Calculated properties

Calculations on a C atom (in CH3; bonded to 3 H, and to In of the surface) of reacted (3-dimethylaminopropyl)dimethylindium (split into C6H15InN (on O) and CH3 (on In)) on bare amorphous InGaZnO4 (coverage 0.86 per nm²) with HSE06 ΔSCF on r²SCAN+rVV10 geometries (remark: not checked against measurements; one small patch, and a learned potential made the glass; other products may be lower) yield a core-level C 1s binding-energy shift (relative to C bonded to 3 H and In in gaseous InMe2(dmp)) of 0.84 eV. With r²SCAN ΔSCF on r²SCAN+rVV10 geometries, we obtain for a C atom (bonded to H, C and S, and to Si of the surface; one of 2 alike) of intact adsorbed thiophene on clean Si(100)-p(2×2) surface with asymmetric dimers (coverage 0.85 per nm²) (remark: not checked against measurements) a core-level C 1s binding-energy shift (relative to C bonded to H, C and S in gaseous thiophene) of -1.09 eV, an initial-state part of the C 1s shift (relative to C bonded to H, C and S in gaseous thiophene) of 1.12 eV and a final-state (screening) part of the C 1s shift (relative to C bonded to H, C and S in gaseous thiophene) of -2.21 eV. Calculations on a C atom (bonded to 2 H, N and C; one of 3 alike) of intact adsorbed NEt3 on clean Ru(0001) (coverage 0.99 per nm²) with r²SCAN ΔSCF on r²SCAN+rVV10 geometries (remark: not checked against measurements) yield a core-level C 1s binding-energy shift (relative to C bonded to 2 H, N and C in gaseous NEt3, after adding the adsorbate-free surface's work function) of -0.24 eV, an initial-state part of the C 1s shift (relative to C bonded to 2 H, N and C in gaseous NEt3, after adding the adsorbate-free surface's work function) of 2.13 eV and a final-state (screening) part of the C 1s shift (relative to C bonded to 2 H, N and C in gaseous NEt3, after adding the adsorbate-free surface's work function) of -2.37 eV. With RPBE ΔSCF on r²SCAN+rVV10 geometries, we obtain for a C atom (bonded to 3 H and C; one of 2 alike) of intact adsorbed 3-hexyne on bare Mo(110) (coverage 0.89 per nm²) (remark: not checked against measurements) a core-level C 1s binding-energy shift (relative to C bonded to 3 H and C in gaseous hexyne, after adding the adsorbate-free surface's work function) of -1.22 eV. With RPBE ΔSCF on r²SCAN+rVV10 geometries, we obtain for a C atom (bonded to 3 H and N; C-N 1.36 Å; one of 2 alike) of intact adsorbed HfCp(NMe2)3 on Ir(111), with a quarter layer of O in fcc hollows (2×2) (coverage 0.98 per nm²) (remark: not checked against measurements) a shift in carbon 1s binding energy from that of carbon bonded to 3 H and N in cyclopentadienyltris(dimethylamido)hafnium vapour, on adding the work function of the surface without the adsorbate of -0.68 eV. Calculations on a C atom (in C2H7Si; bonded to 3 H and Si; one of 2 alike) of the adsorbed product of the step O-SiMe2(NMe2)* → O-SiHMe2* + MeN=CH2 (earlier: SiMe2(NMe2)2 binds at O-H and loses NMe2 as HNMe2) on α-cristobalite SiO2(101) with 4.9 single silanols per nm² (coverage 0.61 per nm²) with HSE06 ΔSCF on r²SCAN+rVV10 geometries (remark: not checked against measurements; the product may have lower forms) yield a C 1s XPS chemical shift vs. C bonded to 3 H and one Si in gas-phase BDMADMS of 0.31 eV. With HSE06 ΔSCF on r²SCAN+rVV10 geometries, we obtain for a C atom (bonded to 3 H and N; C-N 1.45 Å; one of 2 alike) of intact adsorbed SiH(NMe2)3 on clean AlN(10-10) surface (coverage 1.08 per nm²) (remark: not checked against measurements; at best metastable, as a reacted form is lower) a shift in carbon 1s binding energy from that of carbon bonded to 3 H and N in tris(dimethylamino)silane vapour of 1.33 eV. Calculations on a C atom (bonded to 2 H, C and Ru, and to Hf of the surface) of intact adsorbed (2,4-dimethylpentadienyl)(ethylcyclopentadienyl)ruthenium on HfO2(-111) (monoclinic, hydroxylated, 2.3 terminal OH nm⁻² + 2.3 bridging OH nm⁻²) (coverage 0.76 per nm²) with HSE06 ΔSCF on r²SCAN+rVV10 geometries (remark: not checked against measurements) yield a core-level C 1s binding-energy shift (relative to C bonded to 2 H, C and Ru in gaseous Ru(EtCp)(dmpd)) of -0.13 eV. With PBEsol ΔSCF on r²SCAN geometries, we obtain for C on Si's site next to C on Si's site in beta-Si3N4 [P63/m] (charge -2, atom: C with 3 N at 1.45 to 1.50 Å and 1 C at 1.54 Å, part of the defect) (remark: such values missed their lab check) a C 1s binding energy minus that of carbon substituting for silicon in charge state 0 of -2.60 eV. Calculations on a C atom (bonded to 3 H and O; one of 4 alike) of intact adsorbed Ti(OMe)4 on bare NiAl(110) (coverage 1.08 per nm²) with PBEsol ΔSCF on r²SCAN+rVV10 geometries (remark: not checked against measurements) yield a core-level C 1s binding-energy shift (relative to C bonded to 3 H and O in gaseous Ti(OMe)4, after adding the adsorbate-free surface's work function) of -0.80 eV. Calculations on a C atom (in C4F5; bonded to 2 C and F) of reacted hexafluorobutadiene (split into C4F5 (on Ti) and F (on Ti)) on clean TiN(100) surface (coverage 0.86 per nm²) with PBEsol ΔSCF on r²SCAN+rVV10 geometries (remark: not checked against measurements; other products may be lower) yield a core-level C 1s binding-energy shift (relative to C bonded to 2 C and F in gaseous C4F6, after adding the adsorbate-free surface's work function) of -3.97 eV. With HSE06 ΔSCF on r²SCAN geometries, we obtain for C_Si-O_i in 4H-SiC (4H polytype, charge 0, on the Si site with 4 C at 1.88 to 1.89 Å and the C site with 4 Si at 1.88 to 1.90 Å, atom: C with 4 C at 1.56 to 1.70 Å, part of the defect) (remark: such values missed their lab check) a C 1s core-level binding energy shift relative to the average over C sites in the perfect crystal of 3.18 eV. Calculations on a C atom (bonded to H and 2 C, and to Co of the surface) of intact adsorbed hexafluoroacetylacetone (enol) on bare CoSi2(111), ending in a Si-Co-Si trilayer (coverage 0.91 per nm²) with RPBE ΔSCF on r²SCAN+rVV10 geometries (remark: not checked against measurements) yield a core-level C 1s binding-energy shift (relative to C bonded to H and 2 C in gaseous Hhfac, after adding the adsorbate-free surface's work function) of -2.22 eV. Calculations on a C atom (bonded to 2 H, C and S) of intact adsorbed EtSH on clean W(110) (coverage 0.88 per nm²) with RPBE ΔSCF on r²SCAN+rVV10 geometries (remark: not checked against measurements; at best metastable, as a reacted form is lower) yield a core-level C 1s binding-energy shift (relative to C bonded to 2 H, C and S in gaseous EtSH, after adding the adsorbate-free surface's work function) of -1.72 eV. With r²SCAN ΔSCF on r²SCAN+rVV10 geometries, we obtain for a C atom (in CH3In; bonded to 3 H and In) of reacted InMe3 (split into CH3In (on Ta) and 2 × CH3 (on Ta)) on bare, distorted (100) surface of cubic TaN (coverage 0.65 per nm²) (remark: not checked against measurements; the thin slab distorts; the surface is metastable, as it has a lower form; the slab is probably too thin, so it may be 0.4 eV off; other products may be lower; the hole is probably overscreened in this small cell; a charge-transfer final state, so the main line may lie higher) a C 1s core-level shift (CLS) referenced to C with 3 H and one In as bonded neighbors in the free TMIn molecule, corrected by adding the work function of the adsorbate-free surface of -1.55 eV and a final-state (screening) part of the C 1s shift (relative to C bonded to 3 H and In in gaseous InMe3, after adding the adsorbate-free surface's work function) of -1.83 eV. Calculations on a C atom (bonded to 2 C and N, and to Rh of the surface) of intact adsorbed aniline on clean Rh(111) (coverage 1.01 per nm²) with RPBE ΔSCF on r²SCAN+rVV10 geometries (remark: not checked against measurements) yield a core-level C 1s binding-energy shift (relative to C bonded to N and 2 C in gaseous aniline, after adding the adsorbate-free surface's work function) of -0.54 eV. With RPBE ΔSCF on r²SCAN+rVV10 geometries, we obtain for a C atom (bonded to 2 O and C, and to Si of the surface) of intact adsorbed EtCOOH on pristine (001) facet of C54-type TiSi2 (coverage 0.64 per nm²) (remark: not checked against measurements; the thin slab distorts; the surface is metastable, as it has a lower form; a bond of the surface opens) a C 1s binding energy plus adsorbate-free surface work function, minus the 1s binding energy of C bonded to 2 O and C in gaseous propionic acid of -3.89 eV. With RPBE ΔSCF on r²SCAN+rVV10 geometries, we obtain for a C atom (bonded to 3 C and Ru; one of 2 alike) of intact adsorbed tricarbonyl(2,3-dimethylbutadiene)ruthenium on clean RuAl(110) surface (coverage 1.00 per nm²) (remark: not checked against measurements; at best metastable, as a reacted form is lower; a charge-transfer final state, so the main line may lie higher) a core-level C 1s binding-energy shift (relative to C bonded to 3 C and Ru in gaseous Ru(dmbd)(CO)3, after adding the adsorbate-free surface's work function) of -1.68 eV. Calculations on a C atom (in C3H9Si; bonded to 3 H and Si; one of 3 alike) of the adsorbed product of the step O-H* + SiMe3(NMe2) → O-SiMe3* + HNMe2 on hydroxylated m-ZrO2(-111) at a bridging OH coverage of 4.5 nm⁻² (coverage 0.75 per nm²) with PBEsol ΔSCF on r²SCAN+rVV10 geometries (remark: not checked against measurements; the product may have lower forms) yield a binding-energy offset of the C 1s XPS peak from that of C bonded to 3 H and one Si in gas-phase N-(trimethylsilyl)dimethylamine of -0.85 eV. With PBEsol ΔSCF on r²SCAN+rVV10 geometries, we obtain for a C atom (bonded to 3 H and C) of intact adsorbed EtOH on amorphous Al2O3 with 7.2 OH per nm² (coverage 0.90 per nm²) (remark: not checked against measurements; one small patch, and a learned potential made the glass; the surface is metastable, as it has a lower form) a core-level C 1s binding-energy shift (relative to C bonded to 3 H and C in gaseous EtOH) of -0.17 eV. Calculations on a C atom (in C2H5Zn; bonded to 2 H, C and Zn, and to Ni of the surface) of reacted ZnEt2 (split into C2H5Zn (on Ni and Si) and C2H5 (on Si)) on bare, unpassivated NiSi(010) (space group No. 62, Pnma setting, b shortest) (coverage 0.44 per nm²) with PBEsol ΔSCF on r²SCAN+rVV10 geometries (remark: not checked against measurements; the thin slab distorts; the surface is metastable, as it has a lower form; other products may be lower) yield a core-level C 1s binding-energy shift (relative to C bonded to 2 H, C and Zn in gaseous ZnEt2, after adding the adsorbate-free surface's work function) of -1.32 eV.